Q: What does GGA-PBEsol give for Lu3Ni2Ge3 in Cmcm (r2SCAN structure, axes a < b < c)?
A: The ballistic conductance per area (across the (001) plane) is 0.201 ×10¹⁵ S/m², the ballistic conductance per area (across the (100) plane) is 0.325 ×10¹⁵ S/m², the ballistic conductance per area (across the (010) plane) is 0.274 ×10¹⁵ S/m², the ballistic conductance per area (across the (110) plane) is 0.318 ×10¹⁵ S/m², the ballistic conductance per area (across the (101) plane) is 0.315 ×10¹⁵ S/m² and the ballistic conductance per area (across the (011) plane) is 0.251 ×10¹⁵ S/m².

Q: What does r2SCAN+SOC give for GaNb4S8 in F-43m (r2SCAN structure)?
A: The ballistic conductance per area (across the (001) plane) is 0.177 ×10¹⁵ S/m², the ballistic conductance per area (across the (110) plane) is 0.166 ×10¹⁵ S/m² and the ballistic conductance per area (across the (111) plane) is 0.163 ×10¹⁵ S/m².

Task: estimate the LAK result for In3S4 in Fd-3m, #227 (r2SCAN structure).
Answer: ballistic conductance per area (across the (001) plane) 0.296 ×10¹⁵ S/m², ballistic conductance per area (across the (110) plane) 0.317 ×10¹⁵ S/m² and ballistic conductance per area (across the (111) plane) 0.326 ×10¹⁵ S/m²

Q: What does GGA-PBEsol give for HfOsSi in P-62m, #189 (r2SCAN structure)?
A: The ballistic conductance per area (across the (0001) plane) is 0.815 ×10¹⁵ S/m², the ballistic conductance per area (across the (10-10) plane) is 0.268 ×10¹⁵ S/m², the ballistic conductance per area (across the (11-20) plane) is 0.265 ×10¹⁵ S/m² and the ballistic conductance per area (across the (10-11) plane) is 0.715 ×10¹⁵ S/m².

Q: What does r²SCAN give for ScAuAl in P-62c, #190 (r2SCAN structure)?
A: The ballistic conductance per area (across the (0001) plane) is 0.372 ×10¹⁵ S/m², the ballistic conductance per area (across the (10-10) plane) is 0.192 ×10¹⁵ S/m², the ballistic conductance per area (across the (11-20) plane) is 0.186 ×10¹⁵ S/m² and the ballistic conductance per area (across the (10-11) plane) is 0.316 ×10¹⁵ S/m².

Q: What does GGA-PBEsol give for TaMoN in P4/nmm, #129 (r2SCAN structure) (remark: the lattice has imaginary phonons at 295 K in one or more functionals)?
A: The ballistic conductance per area (across the (001) plane) is 0.215 ×10¹⁵ S/m², the ballistic conductance per area (across the (100) plane) is 0.748 ×10¹⁵ S/m², the ballistic conductance per area (across the (110) plane) is 0.654 ×10¹⁵ S/m², the ballistic conductance per area (across the (101) plane) is 0.699 ×10¹⁵ S/m² and the ballistic conductance per area (across the (111) plane) is 0.637 ×10¹⁵ S/m².

Q: What does r²SCAN give for CaZnSn in P63/mmc, #194 (r2SCAN structure)?
A: The ballistic conductance per area (across the (0001) plane) is 0.0324 ×10¹⁵ S/m², the ballistic conductance per area (across the (10-10) plane) is 0.0705 ×10¹⁵ S/m², the ballistic conductance per area (across the (11-20) plane) is 0.0722 ×10¹⁵ S/m² and the ballistic conductance per area (across the (10-11) plane) is 0.0660 ×10¹⁵ S/m².

Task: estimate the HSE result for LiGe in I41/a, #88 (r2SCAN structure) (remark: its Fermi surface is small, so slight doping could change this greatly).
Answer: ballistic conductance per area (across the (001) plane) 0.0272 ×10¹⁵ S/m², ballistic conductance per area (across the (100) plane) 0.0321 ×10¹⁵ S/m², ballistic conductance per area (across the (110) plane) 0.0322 ×10¹⁵ S/m², ballistic conductance per area (across the (101) plane) 0.0297 ×10¹⁵ S/m² and ballistic conductance per area (across the (111) plane) 0.0305 ×10¹⁵ S/m²

Task: estimate the HSE result for LuPdIn in P-62m, #189 (remark: not checked against measurements).
Answer: ballistic conductance per area (across the (0001) plane) 0.618 ×10¹⁵ S/m², ballistic conductance per area (across the (10-10) plane) 0.334 ×10¹⁵ S/m², ballistic conductance per area (across the (11-20) plane) 0.343 ×10¹⁵ S/m², ballistic conductance per area (across the (10-11) plane) 0.603 ×10¹⁵ S/m² and ballistic conductance per area (mean over all planes) 0.479 ×10¹⁵ S/m²

Task: estimate the r²SCAN result for HfIrSn in P-62m, #189 (r2SCAN structure).
Answer: ballistic conductance per area (across the (0001) plane) 0.386 ×10¹⁵ S/m², ballistic conductance per area (across the (10-10) plane) 0.0491 ×10¹⁵ S/m², ballistic conductance per area (across the (11-20) plane) 0.0491 ×10¹⁵ S/m² and ballistic conductance per area (across the (10-11) plane) 0.334 ×10¹⁵ S/m²

Task: estimate the r²SCAN result for AlB2-type yttrium diboride in P6/mmm, #191 (r2SCAN structure).
Answer: ballistic conductance per area (across the (0001) plane) 0.532 ×10¹⁵ S/m², ballistic conductance per area (across the (10-10) plane) 0.649 ×10¹⁵ S/m², ballistic conductance per area (across the (11-20) plane) 0.645 ×10¹⁵ S/m² and ballistic conductance per area (across the (10-11) plane) 0.616 ×10¹⁵ S/m²

Task: estimate the LAK result for NbNiAs in Pnma (r2SCAN structure, axes b < a < c).
Answer: ballistic conductance per area (across the (001) plane) 0.157 ×10¹⁵ S/m², ballistic conductance per area (across the (100) plane) 0.150 ×10¹⁵ S/m², ballistic conductance per area (across the (010) plane) 0.149 ×10¹⁵ S/m², ballistic conductance per area (across the (110) plane) 0.151 ×10¹⁵ S/m², ballistic conductance per area (across the (101) plane) 0.160 ×10¹⁵ S/m² and ballistic conductance per area (across the (011) plane) 0.151 ×10¹⁵ S/m²

Task: estimate the HSE result for LaPd2Ga2 in P4/nmm, #129 (r2SCAN structure) (remark: a lower, magnetic state may exist).
Answer: ballistic conductance per area (across the (001) plane) 0.278 ×10¹⁵ S/m², ballistic conductance per area (across the (100) plane) 0.711 ×10¹⁵ S/m², ballistic conductance per area (across the (110) plane) 0.676 ×10¹⁵ S/m², ballistic conductance per area (across the (101) plane) 0.665 ×10¹⁵ S/m² and ballistic conductance per area (across the (111) plane) 0.651 ×10¹⁵ S/m²

Q: What does r²SCAN give for LiHg3 in P63/mmc, #194 (r2SCAN structure)?
A: The ballistic conductance per area (across the (0001) plane) is 0.641 ×10¹⁵ S/m², the ballistic conductance per area (across the (10-10) plane) is 0.494 ×10¹⁵ S/m², the ballistic conductance per area (across the (11-20) plane) is 0.511 ×10¹⁵ S/m² and the ballistic conductance per area (across the (10-11) plane) is 0.607 ×10¹⁵ S/m².

Q: What does r²SCAN give for HfWSi in Pnma, #62 (r2SCAN structure, axes b < a < c)?
A: The ballistic conductance per area (across the (111) plane) is 0.330 ×10¹⁵ S/m².

Task: estimate the GGA-PBEsol result for ullmannite-type NiSbSe (r2SCAN structure).
Answer: ballistic conductance per area (across the (001) plane) 0.369 ×10¹⁵ S/m², ballistic conductance per area (across the (110) plane) 0.335 ×10¹⁵ S/m² and ballistic conductance per area (across the (111) plane) 0.341 ×10¹⁵ S/m²

Q: What does r²SCAN give for CaAuGa in Pnma, #62 (r2SCAN structure, axes b < a < c)?
A: The ballistic conductance per area (across the (001) plane) is 0.423 ×10¹⁵ S/m², the ballistic conductance per area (across the (100) plane) is 0.303 ×10¹⁵ S/m², the ballistic conductance per area (across the (010) plane) is 0.430 ×10¹⁵ S/m², the ballistic conductance per area (across the (110) plane) is 0.394 ×10¹⁵ S/m², the ballistic conductance per area (across the (101) plane) is 0.389 ×10¹⁵ S/m² and the ballistic conductance per area (across the (011) plane) is 0.450 ×10¹⁵ S/m².

Q: What does GGA-PBEsol give for δ′-Al3Li in Pm-3m, #221 (r2SCAN structure)?
A: The ballistic conductance per area (across the (001) plane) is 0.936 ×10¹⁵ S/m², the ballistic conductance per area (across the (110) plane) is 0.947 ×10¹⁵ S/m² and the ballistic conductance per area (across the (111) plane) is 0.921 ×10¹⁵ S/m².

Q: What does r2SCAN+SOC give for YMo6Se8 in R-3, #148 (r2SCAN structure)?
A: The ballistic conductance per area (across the (0001) plane) is 0.226 ×10¹⁵ S/m², the ballistic conductance per area (across the (10-10) plane) is 0.0864 ×10¹⁵ S/m², the ballistic conductance per area (across the (11-20) plane) is 0.0872 ×10¹⁵ S/m² and the ballistic conductance per area (across the (10-11) plane) is 0.144 ×10¹⁵ S/m².

Task: estimate the r²SCAN result for LuPd2Si in Pnma, #62 (r2SCAN structure, axes c < b < a).
Answer: ballistic conductance per area (across the (001) plane) 0.202 ×10¹⁵ S/m², ballistic conductance per area (across the (100) plane) 0.226 ×10¹⁵ S/m², ballistic conductance per area (across the (010) plane) 0.353 ×10¹⁵ S/m², ballistic conductance per area (across the (110) plane) 0.287 ×10¹⁵ S/m², ballistic conductance per area (across the (101) plane) 0.217 ×10¹⁵ S/m² and ballistic conductance per area (across the (011) plane) 0.260 ×10¹⁵ S/m²

Task: estimate the GGA-PBEsol result for Mo2CoB2 in Immm, #71 (remark: not checked against measurements).
Answer: ballistic conductance per area (across the (111) plane) 0.724 ×10¹⁵ S/m² and ballistic conductance per area (mean over all planes) 0.708 ×10¹⁵ S/m²

Q: What does r²SCAN give for costibite cobalt antimony sulfide (r2SCAN structure, axes a < b < c) (remark: its Fermi surface is small, so slight doping could change this greatly; it has a gap, or nearly one, in some functional, so may be no metal)?
A: The ballistic conductance per area (across the (001) plane) is 0.0137 ×10¹⁵ S/m², the ballistic conductance per area (across the (100) plane) is 0.0160 ×10¹⁵ S/m², the ballistic conductance per area (across the (010) plane) is 0.0122 ×10¹⁵ S/m², the ballistic conductance per area (across the (110) plane) is 0.0150 ×10¹⁵ S/m², the ballistic conductance per area (across the (101) plane) is 0.0155 ×10¹⁵ S/m² and the ballistic conductance per area (across the (011) plane) is 0.0125 ×10¹⁵ S/m².

Q: What does TASK give for LaPt in Cmcm, #63 (remark: not checked against measurements)?
A: The ballistic conductance per area (across the (001) plane) is 0.803 ×10¹⁵ S/m², the ballistic conductance per area (across the (100) plane) is 0.635 ×10¹⁵ S/m², the ballistic conductance per area (across the (010) plane) is 0.552 ×10¹⁵ S/m², the ballistic conductance per area (across the (110) plane) is 0.646 ×10¹⁵ S/m², the ballistic conductance per area (across the (101) plane) is 0.751 ×10¹⁵ S/m² and the ballistic conductance per area (across the (011) plane) is 0.768 ×10¹⁵ S/m².

Q: What does RPBE give for Zr2Ni2Sn in P4/mbm, #127 (remark: not checked against measurements; the lattice has imaginary phonons at 295 K in one or more functionals)?
A: The ballistic conductance per area (across the (001) plane) is 0.697 ×10¹⁵ S/m², the ballistic conductance per area (across the (100) plane) is 0.299 ×10¹⁵ S/m², the ballistic conductance per area (across the (110) plane) is 0.285 ×10¹⁵ S/m², the ballistic conductance per area (across the (101) plane) is 0.639 ×10¹⁵ S/m², the ballistic conductance per area (across the (111) plane) is 0.596 ×10¹⁵ S/m² and the ballistic conductance per area (mean over all planes) is 0.449 ×10¹⁵ S/m².

Task: estimate the LAK result for YOsB2 in Pnma (r2SCAN structure, axes b < a < c).
Answer: ballistic conductance per area (across the (001) plane) 0.199 ×10¹⁵ S/m², ballistic conductance per area (across the (100) plane) 0.244 ×10¹⁵ S/m², ballistic conductance per area (across the (010) plane) 0.210 ×10¹⁵ S/m², ballistic conductance per area (across the (110) plane) 0.225 ×10¹⁵ S/m², ballistic conductance per area (across the (101) plane) 0.212 ×10¹⁵ S/m² and ballistic conductance per area (across the (011) plane) 0.208 ×10¹⁵ S/m²

Q: What does r2SCAN+SOC give for La4As3 in I-43d, #220 (r2SCAN structure) (remark: without dispersion, so weakly bound layers or chains may lie too far apart)?
A: The ballistic conductance per area (across the (001) plane) is 0.328 ×10¹⁵ S/m², the ballistic conductance per area (across the (110) plane) is 0.319 ×10¹⁵ S/m² and the ballistic conductance per area (across the (111) plane) is 0.321 ×10¹⁵ S/m².

Task: estimate the HSE result for Td-niobium iridium tetratelluride (r2SCAN structure, axes a < b < c) (remark: without dispersion, so weakly bound layers or chains may lie too far apart; its Fermi surface is small, so slight doping could change this greatly; this method found a gap on its coarse mesh, which may be false).
Answer: ballistic conductance per area (across the (001) plane) 0.00815 ×10¹⁵ S/m², ballistic conductance per area (across the (100) plane) 0.0366 ×10¹⁵ S/m², ballistic conductance per area (across the (010) plane) 0.00585 ×10¹⁵ S/m², ballistic conductance per area (across the (110) plane) 0.0351 ×10¹⁵ S/m², ballistic conductance per area (across the (101) plane) 0.0355 ×10¹⁵ S/m² and ballistic conductance per area (across the (011) plane) 0.00698 ×10¹⁵ S/m²

Q: What does LAK give for pyrite-type gold diantimonide (r2SCAN structure)?
A: The ballistic conductance per area (across the (001) plane) is 0.478 ×10¹⁵ S/m², the ballistic conductance per area (across the (110) plane) is 0.435 ×10¹⁵ S/m² and the ballistic conductance per area (across the (111) plane) is 0.441 ×10¹⁵ S/m².

Q: What does LAK give for B2 ScRu in Pm-3m, #221 (remark: not checked against measurements)?
A: The ballistic conductance per area (across the (001) plane) is 1.00 ×10¹⁵ S/m², the ballistic conductance per area (across the (110) plane) is 1.14 ×10¹⁵ S/m², the ballistic conductance per area (across the (111) plane) is 1.19 ×10¹⁵ S/m² and the ballistic conductance per area (mean over all planes) is 1.12 ×10¹⁵ S/m².

Q: What does r2SCAN+SOC give for Ca2Rh5B4 in Fmmm, #69 (r2SCAN structure, axes a < b < c)?
A: The ballistic conductance per area (across the (001) plane) is 0.414 ×10¹⁵ S/m², the ballistic conductance per area (across the (100) plane) is 0.408 ×10¹⁵ S/m², the ballistic conductance per area (across the (010) plane) is 0.359 ×10¹⁵ S/m², the ballistic conductance per area (across the (110) plane) is 0.403 ×10¹⁵ S/m², the ballistic conductance per area (across the (101) plane) is 0.410 ×10¹⁵ S/m² and the ballistic conductance per area (across the (011) plane) is 0.408 ×10¹⁵ S/m².

Q: What does r2SCAN+SOC give for Pd3Be in Cmcm, #63 (r2SCAN structure, axes a < c < b)?
A: The ballistic conductance per area (across the (001) plane) is 0.530 ×10¹⁵ S/m², the ballistic conductance per area (across the (100) plane) is 0.737 ×10¹⁵ S/m², the ballistic conductance per area (across the (010) plane) is 0.562 ×10¹⁵ S/m², the ballistic conductance per area (across the (110) plane) is 0.713 ×10¹⁵ S/m², the ballistic conductance per area (across the (101) plane) is 0.701 ×10¹⁵ S/m² and the ballistic conductance per area (across the (011) plane) is 0.525 ×10¹⁵ S/m².

Q: What does HSE give for Y2Pt in Pnma, #62 (r2SCAN structure, axes b < a < c)?
A: The ballistic conductance per area (across the (111) plane) is 0.371 ×10¹⁵ S/m².